Simulation summary

formula  system  method  result
gas-phase reaction SnMe3(OAc) → SnMe3 + OAc  -  PBE0-D3(BJ)  shortest Sn-O distance to the leaving ligand in the reactant 2.068 Å; longest Sn-O distance to the leaving ligand in the reactant 2.781 Å; total Wiberg-Mayer bond order to the leaving ligand 0.61; relaxed force constant of the bond that breaks 177 N/m; Bader charge on the leaving ligand in the reactant -0.73 e; electronic dissociation energy to unrelaxed fragments 422 kJ/mol
gas-phase reaction Sn(thd)2 → Sn(thd) + thd  thd: 2,2,6,6-tetramethyl-3,5-heptanedionato  PBE0-D3(BJ)  shortest Sn-O distance to the leaving ligand in the reactant 2.138 Å; longest Sn-O distance to the leaving ligand in the reactant 2.264 Å; total Wiberg-Mayer bond order to the leaving ligand 0.82; Bader charge on the leaving ligand in the reactant -0.73 e; electronic dissociation energy to unrelaxed fragments 422 kJ/mol